Simulation summary

DFT-r2SCAN predicts that BaMgH4 (Cmcm) has a total magnetic moment per atom of 0.00 μB/atom.
DFT-r2SCAN predicts that Zr3NbC4 (R-3m) has a ρ_calc of 6.85 g cm⁻³, an energy above the lowest-energy combination of other phases of 7 meV/atom, an atomisation energy per atom of 7.67 eV atom⁻¹ and a total density of states (TDOS) at E_F of 0.25 per eV per atom.
r2SCAN with spin-orbit coupling predicts that alpha-BaZn2As2 (Pnma) has a r2SCAN+SOC band gap of 0.43 eV.
DFT-r2SCAN gives LiCuO2 (No. 12) a volume per atom of 9.3 Å³ per atom.
r2SCAN+D4 predicts that Si2Te (No. 63) has a total magnetic moment per atom of 0.00 μB/atom.
HSE06, with r2SCAN's spin-orbit correction predicts that AgMgGaSe3 (No. 8) has a calculated band-gap energy (E_g) in the PV cell of 1.30 eV.
DFT-r2SCAN predicts that Sr2NiRh (No. 160) (remark: the magnetic order is undecided) has a largest atomic magnetic moment of 0.18 Bohr magnetons, a spontaneous magnetization of 0.00 T, an abs(P(E_F)) of 0.00 % and an energy gain of the FM state over the most stable alternative spin configuration of 0.0 meV per magnetic atom.
optB86b-vdW gives Cs3Au (C2/m) a calculated electronic band gap of an unsupported layer of 0.00 eV.
DFT-r2SCAN predicts that K2Ta3Cl9 (C2/m) has a total magnetic moment per atom of 0.00 μB/atom.
r2SCAN+rVV10 gives Cu6I5Br (No. 156) a modulus of rigidity of 12 GPa and a modulus of elasticity in tension of 30 GPa.
PBEsol+DMFT at 600 K with a fixed double counting predicts that FeBeB (No. 62) (double counting: fixed, bands: pbesol, kelvin: 600) has a magnetic-ion PDOS normalized to the total DOS at the poorer DMFT gap edge (0 when the gap is absent or determined by a wide band) of 0.00 %.
DFT-r2SCAN gives LaIrGe3 (I4mm) a total magnetic moment per atom of 0.00 μB/atom.
AFQMC on cohesion (with the RPA's size correction) predicts that cubic tripotassium hexafluoroaluminate has a cohesive energy from auxiliary-field quantum Monte Carlo of 4.58 eV atom⁻¹ and a relative correlation contribution to the cohesive energy of 25.9 %.
DFT-r2SCAN gives Ca2LaTaO6 (P21) a ΔE_f of -3.45 eV atom⁻¹.
r2SCAN+rVV10 predicts that BaMo4Sb2O16 (C2/c) has a modulus of rigidity of 21 GPa and a modulus of elasticity in tension of 52 GPa.
derived from our DFT code (r2SCAN) and from the RPA on formation and cohesion (on r2SCAN's orbitals) gives KGa3 (No. 119) a shift in formation energy E_f on going from DFT to RPA of 0.04 eV atom⁻¹.
DFT-HSE06 predicts that lithium cyanide (LiCN) (No. 62) has a calculated band gap of 7.31 eV.
Boltzmann equation in PET-MAD, on a structure that the potential relaxed and DFT didn't gives Ti3NiC (No. 63) (temperature: 300) (remark: without scattering by electrons; metallic, and in good metals electrons carry most of the heat; the lattice part leaves out scattering by electrons, so may be too high) a Tr(κ_L)/3 at 300 K (BTE, ML interatomic potential) of 12.50 W/m-K, a κ_L along the highest-κ_L direction (BTE, MLIP, 300 K) of 15.83 W/m-K, a lowest principal lattice thermal conductivity (LTC) at 300 K from a phonon BTE calculation with a machine learning potential (MLP) of 8.52 W/m-K, a ratio of largest to smallest principal lattice thermal conductivity at 300 K from the phonon Boltzmann equation with a machine-learnt potential of 1.86, a Tr(κ_L)/3 of the isotope-pure crystal at 300 K from the phonon Boltzmann equation with an ML interatomic potential of 13.42 W/m-K and a lattice contribution to the a-axis thermal conductivity at 300 K (MLFF + BTE) of 15.83 W/m-K.
DFT-r2SCAN gives the (001) facet of delta′-strontium metasilicate a surface energy σ of 0.83 J m⁻².
r2SCAN+rVV10 predicts that the (110) surface of Ga2Te5 (I4/m) has a valence band maximum below the vacuum level of 5.18 eV.
DFT-r2SCAN predicts that ordered CuBSe1.5S0.5 (No. 5) has a volume per atom of 16.1 Å³ per atom.
r2SCAN+rVV10 predicts that the (211) facet of ordered InSb0.25As0.75 (No. 215) has a surface energy σ of 0.80 J m⁻².
r2SCAN+U+rVV10 gives Ba8Y4CuMo3O24 (No. 87) a total magnetic moment per atom of 0.00 μB/atom.
r2SCAN+rVV10, harmonic gives ordered Cs0.5Li0.5LaS2 (No. 63) (element: Li) a one-dimensional root-mean-square displacement of lithium at 298 K from r2SCAN of 0.124 angstrom.
DFT-r2SCAN predicts that Ca2CoRu3B4 (No. 5) has a volume per atom of 13.8 Å³ per atom.
the RPA on the bulk modulus (on r2SCAN's orbitals) predicts that ScZr2N2 (No. 71) has a RPA bulk modulus of 168 GPa.
derived from ABINIT (r2SCAN) and from the RPA on formation and cohesion (on r2SCAN's orbitals) gives RbCu4Se3 (No. 123) a shift in formation energy E_f on going from DFT to RPA of -0.04 eV atom⁻¹.
r2SCAN+DMFT at 600 K with a fixed double counting, paramagnetic gives TiReSi (No. 189) an E_g (DMFT, paramagnetic) of 0.0 eV, a DMFT mass enhancement 1/Z of 1.06, an instantaneous local moment from dynamical mean-field theory of 1.559 Bohr magnetons and a long-lived local magnetic moment (DMFT) of 0.05 Bohr magnetons.
r2SCAN+rVV10 predicts that YSbS4 (No. 2) has a bulk modulus B_0 of 21 GPa.
AFQMC on cohesion (with the RPA's size correction) gives CaAgAsO4 (No. 63) a cohesive energy from auxiliary-field quantum Monte Carlo of 4.568 eV atom⁻¹ and a relative correlation contribution to the cohesive energy of 44 %.
DFT-HSE06 predicts that Pb4Hf3TeO13 (No. 160) has a calculated band gap of 2.51 eV.
DFT-r2SCAN gives the (118) facet of ScPt7Si2 (No. 139) a surface energy σ of 1.85 J m⁻².